Simulation summary

| formula | case | method | remark | result |
|---|---|---|---|---|
| splitting of the Si–Br bond in SiH(SiH3)2–Br (a cluster mimicking Si after halogen-based etching) on reaction with HF under aqueous conditions | 3 further explicit waters, etchant at 1 mol/L, direct path with no adduct | ωB97M-V/SMD//B3LYP-D4 | this method missed its lab check; in ωB97M-V/SMD it lies below a neighboring minimum, so is no barrier from that side | Gibbs energy of the transition state relative to the separated reactants (Si-F forms, Si-Br breaks and 2 H transfers, 25 °C) 27.0 kJ/mol |
| Si–F bond scission via acid hydrolysis with H3O⁺(aq) in the post-halogen-etch silicon model cluster Si(SiH3)3–F | 3 further explicit waters, etchant at 1 mol/L, direct path with no adduct | r2SCAN-D4/SMD//B3LYP-D4 | this method missed its lab check; no saddle was found, so a constrained structure stands in for it; a structure keeps a stray imaginary mode; probably too high, as the hydronium must stay beside the bond | Gibbs energy of the transition state relative to the separated reactants (Si-O forms, Si-F breaks and 2 H transfers, 25 °C) 91.5 kJ/mol |
| oxidation of the Ge–Si bond in SiGe (modeled as the cluster GeH2(SiH3)-SiH3) by H2O2 together with H3O⁺ in water | 3 further explicit waters, etchant at 1 mol/L, its parts already together, one-step oxidation | ωB97M-V/C-PCM//B3LYP-D4 | this method missed its lab check; probably too high, as this functional overestimates saddles with a long O-O bond | Gibbs energy of the transition state relative to the separated reactants (Ge-O forms, Si-O forms, Ge-Si breaks, O-O breaks and 2 H transfers, 25 °C) 139.0 kJ/mol |
| the aqueous oxidation of the Ge-H bond of GeH(GeH3)2-H (a cluster model of germanium) by HO2⁻ | 2 further explicit waters, etchant at 1 mol/L, one-step oxidation | ωB97M-V/C-PCM//B3LYP-D4 | this method missed its lab check; probably too high, as this functional overestimates saddles with a long O-O bond | Gibbs energy of the transition state relative to the separated reactants (Ge-O forms, H-O forms, Ge-H breaks and O-O breaks, 25 °C) 146.5 kJ/mol |
| the aqueous oxidation of the Ge-H bond of Ge(SiH3)2(OH)-H (a cluster model of SiGe) by H2O2 | 3 further explicit waters, etchant at 1 mol/L, one-step oxidation | ωB97M-V/C-PCM//B3LYP-D4 | this method missed its lab check; probably too high, as this functional overestimates saddles with a long O-O bond | Gibbs energy of the transition state relative to the separated reactants (Ge-O forms, H-O forms, Ge-H breaks, O-O breaks and 3 H transfers, 25 °C) 155.7 kJ/mol |
| cleavage of the Si–Cl bond in the SiH(SiH3)2–Cl cluster model of halogen-etched silicon by OH⁻ in aqueous solution | 3 further explicit waters, etchant at 1 mol/L, direct path with no adduct | r2SCAN-D4/SMD//B3LYP-D4 | this method missed its lab check; no saddle was found, so a constrained structure stands in for it; in ωB97M-V/SMD it lies below a neighboring minimum, so is no barrier from that side | Gibbs energy of the transition state relative to the separated reactants (Si-O forms, Si-Cl breaks and H transfer, 25 °C) 35.8 kJ/mol |
| NH3-promoted aqueous-phase hydrolysis of the Zr-O linkage in the Zr(OH)3-OZr(OH)3 cluster representing ZrO2 | 3 further explicit waters, etchant at 1 mol/L, hydrolysis | ωB97M-V/SMD//B3LYP-D4 | this method missed its lab check; in ωB97M-V/SMD it lies below a neighboring minimum, so is no barrier from that side; includes the metal's uptake of water; the metal may hold too few waters; forms with a further bridge, which can be much lower, were left out | Gibbs energy of the transition state relative to the separated reactants (Zr-O breaks, 25 °C) -18.6 kJ/mol |
| MoO2(OH)–OMoO2OH + H2O (aqueous Mo–O cleavage, MoO3 cluster model) | 3 further explicit waters, in pure water, hydrolysis | PBE0-D3(BJ)/SMD//B3LYP-D4 | this method missed its lab check; in ωB97M-V/SMD it lies below a neighboring minimum, so is no barrier from that side; includes the metal's uptake of water; the metal may hold too few waters; forms with a further bridge, which can be much lower, were left out | Gibbs energy of the transition state relative to the separated reactants (Mo-O breaks, 25 °C) 10.3 kJ/mol |
| Si–O scission (cluster: Si(CH3)2(OH)-OSi(OH)3, model for: low-k OSG, etchant: H3PO4, solvent: water) | 3 further explicit waters, etchant at 1 mol/L, direct path with no adduct | PBE0-D3(BJ)/SMD//B3LYP-D4 | this method missed its lab check | Gibbs energy of the transition state relative to the separated reactants (Si-O forms, Si-O breaks and 2 H transfers, 25 °C) 93.4 kJ/mol; Gibbs energy of the product complex relative to the separated reactants (25 °C) 10.2 kJ/mol |
| aqueous cleavage of the Zn-O bond of Zn(OH)(H2O)2-OZn(OH)(H2O)2 (a cluster model of an oxide of In, Ga, Zn or Sn, such as IGZO or ITO) by acid hydrolysis with H3O⁺ | 3 further explicit waters, etchant at 1 mol/L, hydrolysis | r2SCAN-D4/SMD//B3LYP-D4 | this method missed its lab check; includes the metal's uptake of water; the metal may hold too few waters; forms with a further bridge, which can be much lower, were left out | Gibbs energy of the transition state relative to the separated reactants (Zn-O breaks, 25 °C) -24.6 kJ/mol; Gibbs energy of the product complex relative to the separated reactants (25 °C) -45.9 kJ/mol |
| reaction in which Br2 in water oxidizes the indium–antimony bond of the InSb model cluster InCl2(H2O)-SbH2 | 3 further explicit waters, etchant at 1 mol/L, one-step oxidation | r2SCAN-D4/SMD//B3LYP-D4 | this method missed its lab check; in ωB97M-V/SMD it lies below a neighboring minimum, so is no barrier from that side; includes the metal's uptake of water; the metal may hold too few waters | Gibbs energy of the transition state relative to the separated reactants (In-Br forms, Sb-Br forms, In-Sb breaks and Br-Br breaks, 25 °C) 7.8 kJ/mol |
| aqueous-phase oxidation by the HO2⁻ anion of the Ge–H bond in SiGe modeled as a Ge(GeH3)2(SiH3)–H cluster | 3 further explicit waters, etchant at 1 mol/L, one-step oxidation | ωB97M-V/SMD//B3LYP-D4 | this method missed its lab check; probably too high, as this functional overestimates saddles with a long O-O bond | Gibbs energy of the transition state relative to the separated reactants (Ge-O forms, H-O forms, Ge-H breaks and O-O breaks, 25 °C) 126.3 kJ/mol |
| aqueous cleavage of the Si-O bond of Si(CH3)2(OSi(CH3)3)-OSi(CH3)3 by acid hydrolysis with H3O⁺ | 3 further explicit waters, etchant at 1 mol/L, direct path with no adduct | r2SCAN-D4/SMD//B3LYP-D4 | this method missed its lab check; the vibrations don't confirm a saddle; probably too high, as the hydronium must stay beside the bond | Gibbs energy of the transition state relative to the separated reactants (Si-O forms, Si-O breaks and H transfer, 25 °C) 91.6 kJ/mol |
| wet-chemical oxidation of the Ge-H bond in GeH3-H with aqueous PAA (peracetic acid) | 3 further explicit waters, etchant at 1 mol/L, one-step oxidation | ωB97M-V/C-PCM//B3LYP-D4 | this method missed its lab check; probably too high, as this functional overestimates saddles with a long O-O bond | Gibbs energy of the transition state relative to the separated reactants (Ge-O forms, H-O forms, Ge-H breaks and O-O breaks, 25 °C) 146.8 kJ/mol |
| the aqueous oxidation of the Ge-H bond of Ge(GeH3)2(OH)-H (a cluster model of germanium) by HO2⁻ | 3 further explicit waters, etchant at 1 mol/L, one-step oxidation | ωB97M-V/C-PCM//B3LYP-D4 | this method missed its lab check; probably too high, as this functional overestimates saddles with a long O-O bond | Gibbs energy of the transition state relative to the separated reactants (Ge-O forms, H-O forms, Ge-H breaks, O-O breaks and 2 H transfers, 25 °C) 133.5 kJ/mol |
| reaction in which solvent water hydrolyzes the Zr–N bond of a Zr(OH)3-NHZr(OH)3 cluster mimicking an oxidized zirconium nitride surface | 3 further explicit waters, in pure water, hydrolysis | PBE0-D3(BJ)/SMD//B3LYP-D4 | this method missed its lab check; no saddle was found, so a constrained structure stands in for it; includes the metal's uptake of water; the metal may hold too few waters; forms with a further bridge, which can be much lower, were left out | Gibbs energy of the transition state relative to the separated reactants (Zr-N breaks, 25 °C) -75.4 kJ/mol |